DFT results

adsorbed In cluster of size n = 4 on Ta(110), lowest in energy among the heaped or upright isomers by r²SCAN+rVV10 => shortest In-In distance within the cluster 2.82 Å, shortest distance to a surface Ta atom 2.82 Å, net Bader charge on the cluster -0.38 e, net Hirshfeld spin moment on the cluster 0.0 μB, adhesion energy against the free cluster frozen in this shape (positive if bound) 8.26 eV
α-cristobalite SiO2(101) with 4.9 single Si-OH groups per nm², reaction O-Zr(C5H5)(NMe2)2* + H2O + H2O → O-Zr(C5H5)(NMe2)(OH)* + HNMe2 + H2O (co-reactant's ligand exchange; following O-H* + ZrCp(NMe2)3 → O-Zr(C5H5)(NMe2)2* + HNMe2; the grafted Zr is bonded to one O of the surface), A = 1.63 nm² per surface cell by ωB97M-V//r²SCAN+rVV10 (remark: not checked against measurements) => co-adsorption energy of both molecules before reaction (negative if bound) -1.22 eV, reaction energy (from the separated reactants to the separated products) -0.49 eV, reaction energy (from the separated reactants to the separated products, at the best site found) -0.57 eV, reaction energy (from the separated reactants to the adsorbed products, before desorption) -1.53 eV, desorption energy of both gaseous products 1.04 eV
SiO2 etching by aqueous HF2⁻ plus NH4⁺ (cluster Si(OH)2F-OSi(OH)3, Si-O bond broken), microsolvated by 3 additional H2O, c(preassociated etchant) = 1 mol/L, associative path by ωB97M-V/C-PCM//B3LYP-D4 (remark: this method missed its lab check) => Gibbs energy of the reactant complex relative to the separated reactants (25 °C) 12.4 kJ/mol, Gibbs energy of the first transition state relative to the separated reactants (Si-F forms, 25 °C) 33.8 kJ/mol, Gibbs energy of the first intermediate relative to the separated reactants (adduct, 25 °C) 19.2 kJ/mol, Gibbs energy of the second intermediate relative to the separated reactants (adduct, 25 °C) 39.1 kJ/mol, Gibbs energy of the third transition state relative to the separated reactants (Si-O breaks, 25 °C) 41.1 kJ/mol, Gibbs energy of the product complex relative to the separated reactants (25 °C) -10.5 kJ/mol
Si0.5Ge0.5(100)(2×1) surface with one hydrogen atom bonded to each end of every dimer, C atom (in C3H7O2; bonded to 3 H and C) of reacted EtCOOH (turned into C3H7O2 (with H from the slab, on Si)), at a coverage of 0.82/nm² by r²SCAN on r²SCAN+rVV10 geometries (remark: one random arrangement of the alloy; other products may be lower) => Bader charge of C (ground state) -0.02 e, Bader charge of C (with the core hole, counting its charge) -1.12 e, adsorbate's gain of Bader electrons with the core hole (which overstates the charge transfer) 0.09
F⁻ + SnFCl2⁺ ion-pair channel of gas-phase SnF2Cl2 under electron impact by CCSD(T)//ωB97X-D3(BJ) (remark: not checked against measurements) => thermochemical threshold energy at 0 K 10.38 eV
IrSn4 (I41/acd), r2SCAN structure by HSE06 + Boltzmann transport with a constant mean free path (remark: the same calculation in r2SCAN missed its lab check) => ordinary weak-field Hall coefficient at 295 K (negative if electron-like) (field along a) 2.36 ×10⁻¹⁰ m³/C, ordinary weak-field Hall coefficient at 295 K (negative if electron-like) (field along c) 1.50 ×10⁻¹⁰ m³/C, ordinary weak-field Hall coefficient at 295 K (negative if electron-like) (averaged over directions) 2.07 ×10⁻¹⁰ m³/C
amorphous Si3N4 film surface with NH2 and NH site densities of 4.3 and 4.3 nm⁻², respectively, reaction pyrrole → NC4H4* + H* (by N-H scission, opening one of the surface's Si-N bonds), 1.16 nm² surface unit cell, gas-phase pressure of 10 Pa by transition-state theory on optB88-vdW//r²SCAN+rVV10 (remark: r2SCAN+rVV10 missed its lab check on sticking probabilities; a lower path may exist; its edge-sharing tetrahedra may be unusually reactive; one patch of a glass that a learned potential made; the product can fall back, so it assumes a further step that takes 1 s; the slab has a lower form) => log10 of the net rate per site in s⁻¹, ignoring competing reactions (150 °C) -7.2, log10 of the net rate per site in s⁻¹, ignoring competing reactions (250 °C) -6.7, log10 of the net rate per site in s⁻¹, ignoring competing reactions (350 °C) -7.7, log10 of the net rate per site in s⁻¹, ignoring competing reactions (450 °C) -8.4
amorphous InGaZnO4, Zn atom (bonded to 4 O; 3.89 Å from the defect) at an O vacancy holding one H (charge -1; as H on metal; the missing O was bonded to 1 Ga and 3 Zn; nearest metals Zn at 1.8 Å, Zn at 1.9 Å, Zn at 2.0 Å, Ga at 3.0 Å and In at 3.3 Å) by HSE06 on r²SCAN geometries (remark: such values missed their lab check; a learned potential made the glass; it may ionize in a larger cell; metals trap two of the electrons, and in HSE06 such forms are almost never as stable as charge +1; the sign means little, as η is near 1) => quadrupole coupling C_Q of ⁶⁷Zn 11.8 MHz
gaseous MoO2Br2 by PBE0-D3(BJ) => Mo-Br distance (centre to ligand) 2.391 Å, Mo-O distance (centre to ligand) 1.661 Å, intrinsic atomic orbital charge on the central Mo 1.49 e, Bader charge on the central Mo 2.37 e
aqueous cleavage of the B-O bond of B(OH)2-OSi(OH)3 (a cluster model of borosilicate glass) by water (helped by acetic acid), 3 additional explicit waters, etchant concentration 1 mol/L, associative mechanism, alternative to the lowest-energy path located by ωB97M-V/SMD//B3LYP-D4 (remark: this method missed its lab check) => Gibbs energy barrier at 25 °C (largest rise from the reactants or any minimum reached first) 53.8 kJ/mol
amorphous In-Ga-Zn oxide (In:Ga:Zn = 1:2:1), O atom (bonded to 3 Ga at 1.84 to 1.92 Å), defect-free, quenched sample 2 by HSE06 on r²SCAN geometries (remark: such values missed their lab check; a learned potential made the glass) => quadrupole coupling C_Q of ¹⁷O 4.48 MHz
isolated system of one neutral strontium atom and one neutral thallium atom, energetically most favorable electronic state identified by scalar-relativistic r²SCAN => highest occupied orbital energy (1.4 Å apart) -2.77 eV, highest occupied orbital energy (1.5 Å apart) -3.34 eV, highest occupied orbital energy (1.6 Å apart) -3.36 eV, highest occupied orbital energy (1.8 Å apart) -3.39 eV, highest occupied orbital energy (2 Å apart) -3.43 eV, highest occupied orbital energy (2.2 Å apart) -3.51 eV
wurtzite AlN containing 41.7 at.% scandium relative to total cations, (0001) film, +1% biaxial strain, Al28Sc20N48 SQS cell, homogeneous polarization switching via the h-BN-like structure by DFT-PBEsol (remark: not checked against measurements) => switching barrier 71.4 meV per formula unit, energy of the reversed state relative to the start, with the dopants left in place -2.0 meV per formula unit
gas-phase reaction Pt(CO)3(py) → Pt(CO)2(py) + CO, py: pyridine by ωB97M(2)//PBE0-D3(BJ) (remark: not checked against measurements) => bond dissociation enthalpy at 298 K 61.9 kJ/mol
cubic boron arsenide (F-43m), Ge dopant on a B site, defects of charge +1, ignoring scattering from mobile carriers by HSE06 (partly with r²SCAN force constants) + T-matrix and Boltzmann transport (remark: the same calculation in r2SCAN missed its lab check on dopants that give free carriers; from a small supercell, whose images affect the defect strongly) => threshold defect concentration (lowering the lattice thermal conductivity at 300 K by 10%) 5.8e+17 cm⁻³, threshold defect concentration (lowering the lattice thermal conductivity at 300 K by 50%) 6.7e+18 cm⁻³
clean (0001) surface of ruthenium, tetrakis(tert-butoxo)hafnium adsorbed on a full inhibitor layer of butylphosphonic acid (bound by BuPO3H2 → PC4H10O3* + ½ H2; 5.7 per nm²), 1.57 nm² surface unit cell, gas-phase pressure of 10 Pa by transition-state theory on r²SCAN+rVV10 (remark: not checked against measurements; the reference layer relaxed to a lower form; with estimated vibrations) => log10 of the equilibrium fractional coverage by the intact molecule, ignoring reactions (250 °C) -9.3
CO overlayer on δ-Ni2Si(100) with Ni termination (Miller indices for b < a < c), in-plane cell area 1.05 nm² by r²SCAN+rVV10//rev-vdW-DF2 (remark: not checked against measurements) => mean adsorption energy per adsorbate (negative if bound) (1.0 per nm²) -2.01 eV, mean adsorption energy per adsorbate (negative if bound) (3.8 per nm²) -2.06 eV, mean adsorption energy per adsorbate (negative if bound) (5.7 per nm²) -1.89 eV, mean adsorption energy per adsorbate (negative if bound) (7.6 per nm²) -1.82 eV, mean adsorption energy per adsorbate (negative if bound) (8.6 per nm²) -1.66 eV, mean adsorption energy per adsorbate (negative if bound) (9.6 per nm²) -1.53 eV
Al3Sc (scandium trialuminide) (Pm-3m), suspended (111)-oriented film, 2.36 nm in thickness,, 10-atomic-layer-thick film by RPBE on rescaled r²SCAN geometries (remark: not checked against measurements) => excess energy over the bulk crystal (0 K) 0.101 eV/atom, excess energy per nominal surface area (0 K) 1.10 J/m²
Pt interstitial within a freestanding 2H-MoS2 monolayer by r²SCAN+rVV10 => most stable charge with Fermi level in mid gap 0.00 e
monoclinic ZrO2 (P21/c), Se on O's site, charge 0, on the O site with 3 Zr at 2.05 to 2.16 Å by DFT (r2SCAN) (remark: such values missed their lab check) => initial-state O 1s binding-energy shift from the perfect crystal (one atom 2.7 Å from the defect's centre) -0.19 eV, initial-state O 1s binding-energy shift from the perfect crystal (one atom 2.8 Å from the defect's centre, the lower in value of 2 sorts there) -0.19 eV, initial-state O 1s binding-energy shift from the perfect crystal (one atom 2.8 Å from the defect's centre, the higher in value of 2 sorts there) -0.04 eV, initial-state O 1s binding-energy shift from the perfect crystal (mean over 2 atoms 2.9 Å from the defect's centre, the lower in value of 2 sorts there) -0.09 eV, initial-state O 1s binding-energy shift from the perfect crystal (one atom 2.9 Å from the defect's centre, the higher in value of 2 sorts there) 0.04 eV, initial-state O 1s binding-energy shift from the perfect crystal (one atom 3.0 Å from the defect's centre, the lower in value of 2 sorts there) -0.14 eV
Si(001)-(2×1) with no spectator adsorbates around the reaction site, reaction CH2* → CH* + H* (decomposition of an adsorbed fragment; the group's H moves to a surface Si atom that is bonded to its site) bridging neighbouring atoms of two dimers in one row (Si and Si), A = 2.36 nm² per surface cell by transition-state theory on r²SCAN+rVV10 (remark: this method missed its lab check on barriers; a state with two lone dangling bonds may have a lower, spin-polarized form) => log10 of the rate constant of crossing the barrier in s⁻¹ (400 °C) -1.2, log10 of the rate constant of crossing the barrier in s⁻¹ (600 °C) 2.1, log10 of the rate constant of crossing the barrier in s⁻¹ (800 °C) 4.2, log10 of the rate constant of crossing the barrier in s⁻¹ (1000 °C) 5.7
amorphous In-Ga-Zn oxide (In:Ga:Zn = 2:1:2), O atom (bonded to 1 In, 1 Ga and 1 Zn; 2.80 Å from the defect) at interstitial H (charge -1; as a hydroxyl; nearest metals Zn at 2.5 Å, In at 2.7 Å, Ga at 2.7 Å, Ga at 2.9 Å and Ga at 3.0 Å) by DFT (r2SCAN) (remark: not checked against measurements; a learned potential made the glass; it may ionize in a larger cell; metals trap two of the electrons, and in HSE06 such forms are almost never as stable as charge +1; includes a lasting rearrangement of the glass; without the cell's charged background, about 0.2 eV higher per unit of positive charge; with the core hole its sign may differ) => initial-state O 1s binding-energy shift (relative to its element's mean in the defect-free film) 0.06 eV, initial-state O 1s binding-energy shift (relative to the same atom without the defect) 0.15 eV
the gas-phase dissociative ionization e⁻ + ScH(OMe)2 → ScH(OMe) + OCH3⁺ (rearranged) + 2 e⁻ by r²SCAN-D4//ωB97X-D3(BJ) (remark: not checked against measurements) => thermochemical threshold energy at 0 K 12.30 eV
bare anatase TiO2(101), reaction MoO2Cl* → MoO2* + Cl* (further dissociation; following MoO2Cl2 → MoO2Cl* + Cl*; the grafted Mo is bonded to two O of the surface), 1.16 nm² cell by rev-vdW-DF2//r²SCAN+rVV10 (remark: not checked against measurements) => activation barrier 0.98 eV, reverse barrier 0.90 eV